DFT results

Compound  Symmetry  Case  Method  Net spin on all the Hf atoms [electrons]  Net spin on all the La atoms [electrons]  Net spin on all the O atoms [electrons]
monoclinic HfO2  P21/c  La on Hf's site next to a vacancy of O, charge 0, spin 1/2, on the O site with 3 Hf at a mean 2.08 Å, about C1 symmetry  PBEsol on HSE06 geometries  0.49  0.20  0.32